formula & space group & functional & mean interband ε2 from 800 to 2500 nm \\
\hline
Ir2Co & Immm, #71 & r2SCAN & 68 \\
La2Pd3CuAs4 & P-4m2 & r2SCAN & 30 \\
VFe6Sn & P4/mmm & r2SCAN & 41 \\
SnRh4As3 & Imm2, #44 & r2SCAN & 31 \\